Within r2SCAN+rVV10, GaSe2 (No. 1) (calculated at 300 K) is found to have a median free path (heat carriers) of 34 nm, a median speed (heat carriers) of 1.9 km/s and a median lifetime (heat carriers) of 16 ps.